First-principles data

When the As$_{8}$Bi$_{23}$MoTe$_{24}$ (010) surface (P1) is calculated with r2SCAN+rVV10, the surface energy per unit area is 0.42 J/m².
We ran HSEsol on Ag$_{16}$Ge$_{8}$Mg$_{7}$Se$_{32}$Sn (P1) and found that its mass density is 5.28 g/cm^3.
We ran HSE06 hybrid DFT on Bi2Sb2F15 (P1) and found that its magnetization M is 0.00 μ_B/atom.
We ran r2SCAN+rVV10 on F$_{16}$Ge$_{3}$MoO$_{2}$Te$_{3}$ (C2) and found that its atomic volume is 15.0 Å³ per atom.
When Ag5Al3F14 (P4/mnc) is calculated with r2SCAN+D4, the magnetization M is 0.00 μ_B/atom.
We ran r2SCAN meta-GGA on Y2C2Te (C2/m) and found that its magnetization M is 0.00 μ_B/atom.
When AlPt$_{4}$Sn$_{3}$Te$_{4}$ (P1) is calculated with r2SCAN+rVV10, the magnetization M is 0.00 μ_B/atom.
We ran r2SCAN meta-GGA on Co3Ni2Pt (C2) and found that its maximum local magnetic moment is 2.08 Bohr magnetons, its saturation magnetisation μ_0M_s is 1.27 T, its magnitude of the spin polarisation P at the Fermi energy is 54 % and its magnetic energy difference ΔE = E$_{other}$ − E$_{FM}$ (lowest-energy other order) is 41 meV per magnetic atom.
We ran r2SCAN+rVV10 on Hg$_{6}$IMg$_{7}$MoTe$_{13}$ (R3) and found that its magnetization M is 0.00 μ_B/atom.
When Bi$_{2}$CdS$_{4}$ (Fd-3m) is calculated with r2SCAN+rVV10, the atomic volume is 26.6 Å³ per atom.
When Bi$_{25}$MnPbS$_{3}$Se$_{11}$Te$_{7}$Th (P1) is calculated with r2SCAN+rVV10, the formation enthalpy is -0.38 eV/atom.
When Sr2Ca6Y4Hf17Al5Te12 (I4/mmm) is calculated with r2SCAN meta-GGA, the atomic volume is 25.9 Å³ per atom.
When the Ca$_{3}$O$_{9}$Sc$_{4}$ (10-17) surface (R3) is calculated with r2SCAN meta-GGA, the surface energy per unit area is 1.34 J/m².
When BCaLiNOPrTe$_{2}$ (C2) is calculated with r2SCAN+rVV10 (remark: 4f moments left out), the magnetization M is 0.00 μ_B/atom.
When Sc2Te2Se (Fddd) is calculated with r2SCAN meta-GGA, the magnetization M is 0.00 μ_B/atom.
When the Ag$_{6}$HfY (001) surface (P4mm) is calculated with the study of adsorption in HSE06+D4 (starting from r2SCAN's structures), the ΔE$_{ads}$ of O (HSE06-D4) is 2.36 eV.